First-principles data

crystal & space group & theory & cell volume per atom [Å^3/atom] \\
\hline
ordered InSe0.5S0.5 & P63mc & PET-OMat-S+D3(BJ) (machine-learned potential) & 27.9 \\